First-principles data

PBEsol gives Sc$_3$AlIn$_2$F$_{14}$ (space group Imm2) an effective mass of electrons of 3.54 m0. r2SCAN gives ZrSiS$_4$ (space group I4$_1$/a) an effective mass of electrons of 0.47 m0.